Calculated properties

Calculations on an O atom (bonded to 1 In and 2 Zn; 3.62 Å from the defect) at an O vacancy (charge +2; the missing O was bonded to 2 In, 1 Ga and 1 Zn; nearest metals Ga at 2.2 Å, In at 2.3 Å, In at 2.6 Å, Zn at 3.7 Å and Zn at 3.7 Å) in amorphous InGaZnO4 with a low mass density of 5.53 g cm⁻³ with r²SCAN (remark: such values missed their lab check; a learned potential made the glass; includes a lasting rearrangement of the glass) yield a ¹⁷O NMR quadrupolar coupling parameter C_Q of 6.49 MHz and a η (EFG) of 0.15.